Simulation summary

r2SCAN+U run on SnPuInCl6 in P42nm finished: nearest neighbours (Pu–Cl) = 2.74 Å, nearest neighbours (Sn–Cl) = 2.85 Å, nearest neighbours (In–Cl) = 3.09 Å
r2SCAN+rVV10 run on Sn2ZrBr8 in C2/m finished: nearest neighbours (Zr–Br) = 2.56 Å, nearest neighbours (Sn–Br) = 2.69 Å
r2SCAN+rVV10 run on CeCsP2S6 in P21/c finished: nearest neighbours (P–S) = 2.00 Å, nearest neighbours (Ce–S) = 2.97 Å, nearest neighbours (Cs–S) = 3.46 Å
r2SCAN run on Zn3Ru in I4/mmm finished: nearest neighbours (Ru–Zn) = 2.63 Å, nearest neighbours (Zn–Zn) = 2.63 Å
r2SCAN+rVV10 run on C5H5N9 in P-1 finished: nearest neighbours (H–N) = 1.01 Å, nearest neighbours (C–H) = 1.09 Å, nearest neighbours (N–N) = 1.13 Å, nearest neighbours (C–N) = 1.33 Å, nearest neighbours (C–C) = 1.40 Å
r2SCAN+rVV10 run on wurtzite AlSb in P63mc finished: nearest neighbours (Al–Sb) = 2.66 Å
r2SCAN run on MgBaHF3 in Cmcm finished: nearest neighbours (Mg–H) = 1.89 Å, nearest neighbours (Mg–F) = 1.94 Å, nearest neighbours (Ba–F) = 2.64 Å
r2SCAN run on Ni15Co2La2 in R-3m finished: nearest neighbours (Co–Co) = 2.29 Å, nearest neighbours (Ni–Ni) = 2.37 Å, nearest neighbours (La–Ni) = 3.00 Å
r2SCAN+rVV10 run on AuCeCsTe3 in Cmcm finished: nearest neighbours (Au–Te) = 2.74 Å, nearest neighbours (Ce–Te) = 3.06 Å, nearest neighbours (Cs–Te) = 3.79 Å
r2SCAN+rVV10 run on IrAsTe4 in P2/m finished: nearest neighbours (Ir–Te) = 2.64 Å, nearest neighbours (As–Te) = 2.84 Å
r2SCAN run on Pt5IrRh6 in Immm finished: nearest neighbours (Rh–Pt) = 2.70 Å, nearest neighbours (Rh–Ir) = 2.71 Å, nearest neighbours (Pt–Pt) = 2.73 Å
r2SCAN run on PtSrS3 in Pnma finished: nearest neighbours (Pt–S) = 2.39 Å, nearest neighbours (Sr–S) = 2.99 Å
r2SCAN+U+rVV10 run on NiAg2I4 in Fmm2 finished: nearest neighbours (Ni–I) = 2.58 Å, nearest neighbours (Ag–I) = 2.81 Å
r2SCAN+rVV10 run on Au2PdSb6 in P-31m finished: nearest neighbours (Pd–Sb) = 2.73 Å, nearest neighbours (Au–Sb) = 2.77 Å
r2SCAN+rVV10 run on CuIrBa2N in P4/mmm finished: nearest neighbours (Ir–N) = 1.88 Å, nearest neighbours (Ba–N) = 2.85 Å, nearest neighbours (Ba–Cu) = 3.41 Å
r2SCAN run on V2TlTeO8 in C2/m finished: nearest neighbours (V–O) = 1.61 Å, nearest neighbours (Te–O) = 1.98 Å, nearest neighbours (Tl–O) = 2.92 Å